Simulation summary

1. BN (F-43m), C on N's site next to Mg on B's site, charge -1, spin 1/2, about C3v symmetry, nucleus: B with 4 N at 1.56 to 1.57 Å, 2.71 Å from the atom with the most spin, mean of 3 alike: HSE06 (remark: in a test radical the isotropic part was over 25% off the all-electron value) boron-11 hyperfine tensor eigenvalue closest to zero -0.85 MHz, boron-11 HFC principal value (second largest in magnitude) -1.53 MHz, ¹¹B hyperfine tensor eigenvalue of largest magnitude 2.16 MHz, core-polarization contribution to the ¹¹B isotropic hyperfine coupling constant 0.20 MHz